{"formula": "zinc-blende GaAs", "sg": "F-43m", "case": "vacancy of Ga next to interstitial H, charge -2, atom: As with 1 H at 1.51 Å and 3 Ga at 2.45 Å, 1.5 Å from the defect", "xc": "r2SCAN ΔSCF", "remark": "such values missed their lab check; one k-point can split like atoms by about 0.3 eV", "As 3d binding energy shift with respect to the pristine bulk [eV]": -0.08, "initial-state As 3d binding-energy shift with respect to the pristine crystal [eV]": -0.26, "final-state contribution to the As 3d core-level shift relative to the perfect crystal [eV]": 0.18}
{"formula": "diamond cubic Si", "sg": "Fd-3m", "case": "As on Si's site next to Ga on Si's site, charge 0, atom: As with 3 Si at 2.40 Å and 1 Ga at 2.49 Å, part of the defect", "xc": "r2SCAN ΔSCF", "remark": "such values missed their lab check; one k-point can split like atoms by about 0.3 eV", "As 3d binding energy minus that of arsenic substituting for silicon in charge state +1 [eV]": -0.68, "initial-state contribution to the As 3d core-level shift relative to substitutional As on the Si site in charge state +1 [eV]": -0.71, "final-state relaxation contribution to the As 3d BE shift (reference: As on the Si sublattice at charge +1) [eV]": 0.03}